Within r2SCAN, Ga2TiO2 (P2/c) is found to have a density of 5.22 g/cc, an energy relative to the most stable decomposition products of 70 meV per atom, an E_coh per atom of 5.13 eV atom⁻¹ and a DOS at EF of 0.27 per eV per atom.

Within r2SCAN, GeTcO3 (R-3) is found to have a density of 5.05 g/cc, an energy relative to the most stable decomposition products of 131 meV per atom and an E_coh per atom of 5.19 eV atom⁻¹.

Within r2SCAN, Fe2CoAl5 (P4/mmm) is found to have a density of 5.16 g/cc, an energy relative to the most stable decomposition products of 39 meV per atom, an E_coh per atom of 4.29 eV atom⁻¹ and a DOS at EF of 0.24 per eV per atom.

Within PBEsol, MoTc2B2 (C2/m) is found to have a density of 9.67 g/cc, an energy relative to the most stable decomposition products of 27 meV per atom and a DOS at EF of 0.52 per eV per atom.

Within r2SCAN+rVV10, Bi2Sb2S3 (R-3m) is found to have a density of 6.48 g/cc, an energy relative to the most stable decomposition products of 36 meV per atom, an E_coh per atom of 3.13 eV atom⁻¹ and a DOS at EF of 0.03 per eV per atom.

Zr2GeN4 (P42/nmc) was studied in r2SCAN, where its density equals 5.92 g/cc, its energy relative to the most stable decomposition products equals 45 meV per atom, its E_coh per atom equals 6.13 eV atom⁻¹ and its DOS at EF equals 0.09 per eV per atom.

Within r2SCAN+U, V2SiO4 (Pnma) is found to have a density of 4.16 g/cc and an energy relative to the most stable decomposition products of 27 meV per atom.

MnScThO5 (Pc) was studied in r2SCAN+U, where its density equals 7.00 g/cc and its energy relative to the most stable decomposition products equals 82 meV per atom.

Experimentally, TiGe2 (TiSi2 type, Fddd) has a density of 6.69 g/cm³ (X-ray). Within r2SCAN, TiSi2-type titanium digermanide (spin-paired calculation) is found to have a density of 6.76 g/cc, an E_coh per atom of 4.54 eV atom⁻¹ and a DOS at EF of 0.33 per eV per atom.

LaYb2N3 (P63/mmc) was studied in r2SCAN, where its density equals 9.79 g/cc, its energy relative to the most stable decomposition products equals 77 meV per atom, its E_coh per atom equals 5.20 eV atom⁻¹ and its DOS at EF equals 0.28 per eV per atom.

Within r2SCAN+rVV10, Mn2VS4 (C2/m) is found to have a density of 3.92 g/cc, an energy relative to the most stable decomposition products of 18 meV per atom, an E_coh per atom of 4.53 eV atom⁻¹ and a DOS at EF of 0.21 per eV per atom.

Cu2ZnMn(AsO4)2 (P-1) was studied in r2SCAN+U, where its density equals 5.12 g/cc and its energy relative to the most stable decomposition products equals 55 meV per atom.